Calculated properties

| Crystal | Case | Theory | Remark | min E_seg vs. substitutional solute in bulk Al (E_seg < 0: segregation favored) [eV] |
|---|---|---|---|---|
| Ti at the Al Σ11 (113) symmetric tilt GB with [1-10] tilt axis (fcc) | one solute atom per 0.93 nm² | RPBE | the same calculation in r2SCAN missed its lab check; may depend on the cell's size | -0.06 |